We ran LAK on r²SCAN geometries on an H atom (of a hydroxyl; nearest O at 0.983 and 1.79 Å; its O has Zn at 2.06 Å (which has 4 O), In at 2.20 Å (6 O), In at 2.32 Å (6 O)) at interstitial H (charge +1; as a hydroxyl; nearest metals Zn at 2.4 Å, Ga at 2.4 Å, In at 2.6 Å, In at 2.6 Å and In at 2.7 Å) in amorphous multicomponent oxide with In, Ga and Zn cations in a mole ratio of 1:2:1 (remark: such values missed their lab check, which had only other elements; a learned potential made the glass) and found that its C_Q(²H) is 0.234 MHz and its asymmetry parameter of the nuclear quadrupole interaction is 0.02. We ran r²SCAN+rVV10 on B4 GaN with 4.17% As occupancy of the anion site (σ = 0, Ga48N46As2 supercell) (remark: this method missed its lab check) and found that its electronic dielectric constant in the basal plane is 5.70 and its electronic dielectric constant along [0001] is 5.97. We ran HSE06 on r²SCAN geometries on F interstitial at the Si-core Lomer dislocation in silicon carbide (SiC) (F-43m, #216) (Burgers vector 1/2⟨110⟩, line along ⟨110⟩, glide plane (001), core structure: 5/7 ring, one defect per 12.3 Å of line) (remark: the same calculation in r2SCAN missed its lab check in Si; the crystal between the cell's cores is strongly sheared) and found that its segregation energy to the dislocation for charge state +1, sign chosen so that positive means attraction is 4.83 eV. We ran HSE06 on r²SCAN geometries on an O atom (bonded to 3 Ga and 1 Zn at 1.88 to 2.39 Å) in amorphous Ga-Zn oxide (Ga:Zn = 5:1) (defect-free, quenched sample 5) (remark: such values missed their lab check; a learned potential made the glass) and found that its ¹⁷O NMR quadrupolar coupling parameter C_Q is 3.16 MHz. When diffusion of subsurface F toward the stepped Ir(211) surface (adsorbate density 5.5 F nm⁻² (4/cell), subsurface-to-surface path of the weakest-bound atom between its lowest-energy sites, initial depth up to 2.15 Å, remaining adsorbates on the surface) is calculated with r²SCAN+rVV10 on rescaled rev-vdW-DF2 geometries (remark: not checked against measurements; a host atom moved far off its site; metastable, as a structure with a displaced host atom lies lower; the saddle leads to a state with a displaced host atom), the energy barrier for the entire pathway, neglecting zero-point vibrational energy is 0.06 eV. We ran r2SCAN meta-GGA on the recoil ejection of F from the surface of initially clean Mo(110) surface with F at a coverage of 7.2 × 10¹⁴ cm⁻² (topmost F, bonded to 3 Mo atoms of the slab, initial velocity along the outward normal, 0.84 nm² supercell, T = 0 K) and found that its mean F–Mo anchoring bond length, pre-kick is 2.27 Å, its q_Bader of the kicked F (before the kick) is -0.72 e and its mean Bader charge ⟨q_Mo⟩ of its bonding partners before the recoil is 0.30 e. When F on Se's site in Ge4SeS3 (P-1) (an ordered alloy) is calculated with r²SCAN+rVV10 with HSE06 band edges (remark: this method missed its lab check), the most positive thermodynamically stable charge state is 1 e and the q_min (lowest stable charge state) is -1 e. We ran rev-vdW-DF2 on the band of the symmetric B-Cl stretch of Cl bonded to B and Ru (mixed with the Ru-B stretch of B bonded to two Cl and three Ru; one mode per cell) at the reacting site after the step BCl3 → BCl2* + Cl* on uncovered (0001) face of ruthenium (A_cell = 1.0 nm²) (remark: not checked against measurements; the product may have lower forms) and found that its absolute IR intensity A per cell (E-field perpendicular to the surface) is 2.2 km/mol. We ran r²SCAN+rVV10 on an unsupported (100) nanosheet comprising 8 cationic layers of t-Hf0.5Zr0.5O2 (P42/nmc) (indices defined for lattice constants 3.6, 3.6, 5.2 Å, hafnium and zirconium occupying alternate planes, double-sided adsorption with 1 HCl per side in a 37 Å² cell) (remark: not checked against measurements) and found that its E_surf (mean of both faces, relative to the crystal and free HCl at 0 K) is 0.69 J m⁻², its energy above the monoclinic bulk (space group P21/c), with HCl referenced to the free molecule at 0 K is 295.7 meV per cation and its relative energy of the parent bulk polymorph, referenced to bulk monoclinic P21/c is 94.5 meV per cation. We ran HSE06 hybrid DFT on a P_Ge-O_i pair in zinc-blende SiGe (F-43m, #216) (an ordered alloy, charge 0, spin 1/2, about Cs symmetry, nucleus: Si with 4 Ge at 2.40 to 2.41 Å, 5.94 Å from the atom with the most spin, mean of 2 alike) (remark: this charge is never the stable one; probably depends on the cell's size; sensitive to the k-mesh) and found that its integrated spin magnetization in the atom's Voronoi volume is 0.015 electrons, its PAW-sphere s spin population of the atom is 0.002 electrons, its net p-electron spin within the atom's projector augmented-wave sphere is 0.002 electrons and its N_d↑ − N_d↓ in the atom's PAW sphere is 0.001 electrons. When gaseous CClI (name: chloroiodomethylene) is calculated with binary-encounter-Bethe (BEB) theory on G0W0 levels//ωB97X-D3(BJ) (remark: not checked against measurements), the total electron-impact ionization cross section at 70 eV is 10.7 Å², the total electron-impact ionization cross section at 100 eV is 10.0 Å², the total electron-impact ionization cross section at 200 eV is 7.49 Å², the total electron-impact ionization cross section at 500 eV is 4.20 Å² and the total electron-impact ionization cross section at 1000 eV is 2.50 Å². We ran HSE06 on r²SCAN+rVV10 geometries on rock salt Al0.67Sc0.33N with Hf on 4.17% of the cation sites and C on 4.17% of the anion sites (stress-free, one quasi-random Al30Sc16Hf2C2N46 cell) (remark: the same calculation in r2SCAN+rVV10 missed its lab check) and found that its energy above the wurtzite phase is 109.2 meV per formula unit.